Na2HgSe2 (I4/mmm) by N12 => formation energy -0.64 eV/atom
LiBaSeH (P4/nmm) by LDA => volume 21.3 Å³/atom